Calculated properties

With r²SCAN+rVV10, we obtain for the reaction [C5H7O2]* + Hf(MeCp)2Me2 → Me* + [C5H7O2]Hf(MeCp)2Me* (Hf(MeCp)2Me2 = dimethylbis(methylcyclopentadienyl)hafnium) at a full inhibitor layer of acetylacetone (enol) (bound by Hacac → C5H7O2* + ½ H2; 2.7 per nm²) on clean (110) facet of W (1.48 nm² periodic slab model) (remark: an unconfirmed saddle) a dTS(Hf–O), reacting atoms of 2.29 angstrom, a dTS(Hf–C), reacting atoms of 2.78 angstrom and a dTS(C–W), reacting atoms of 2.76 angstrom.